Calculated properties

La3P2Se [C2/m]
functional: HSEsol+SOC
density of states within about 0.4 eV of the Fermi energy: 0.264 states/eV per atom

VWP2 [P-3m1]
functional: r²SCAN
density of states within about 0.4 eV of the Fermi energy: 0.417 states/eV per atom

Hf2NbRh6Zn3 [Immm], uniaxial [010] strain of -2.25%
functional: LDA
density of states within about 0.4 eV of the Fermi energy: 0.461 states/eV per atom

HfZr5In3N3 [Cm]
functional: r²SCAN+rVV10+SOC
density of states within about 0.4 eV of the Fermi energy: 0.388 states/eV per atom

Ta3NbRh4In2 [Amm2]
functional: r²SCAN
density of states within about 0.4 eV of the Fermi energy: 0.663 states/eV per atom
largest normal-mode wavenumber at the simulation cell's Brillouin-zone center: 243.1 cm^-1
energy of mixing ΔE_mix (reference states: Ta2Rh2In and Nb2Rh2In, both in space group I4/mmm): 1.273 meV/atom

ordered NbS0.75Se1.25 [P3m1], under uniaxial strain of +2.4% in the [1-100] direction, other dimensions fixed
functional: optB86b-vdW
density of states within about 0.4 eV of the Fermi energy: 0.742 states/eV per atom

Co3NiTe4O4 [I4mm]
functional: HSE12s
remark: doubtful: the cell isn't fully relaxed
density of states within about 0.4 eV of the Fermi energy: 0.146 states/eV per atom
spin polarization around the Fermi energy: 20.83 %
largest single-site spin moment (m_max): 2.642 μ_B
energy of mixing ΔE_mix (reference states: NiTeO and CoTeO, both in space group P4/nmm): -35.56 meV/atom

ordered Ba0.25Sr0.75NiSi [I4mm], (100) biaxial strain, ε = +2.25%
functional: r²SCAN
density of states within about 0.4 eV of the Fermi energy: 0.663 states/eV per atom
⟨σ_∥⟩ (tension positive): 1.306 GPa

ZrNi6Si4 [P-6m2]
functional: LDA
density of states within about 0.4 eV of the Fermi energy: 0.489 states/eV per atom

Ag2LiSb [P63/mmc]
functional: r²SCAN
density of states within about 0.4 eV of the Fermi energy: 0.069 states/eV per atom
largest normal-mode wavenumber at the simulation cell's Brillouin-zone center: 357.4 cm^-1

HfSnZrSe5Te [Cm]
functional: SOGGA
density of states within about 0.4 eV of the Fermi energy: 0.220 states/eV per atom

FeC2 [Pmmn]
functional: LDA
density of states within about 0.4 eV of the Fermi energy: 0.594 states/eV per atom
spin polarization around the Fermi energy: -17.59 %
largest single-site spin moment (m_max): 0.378 μ_B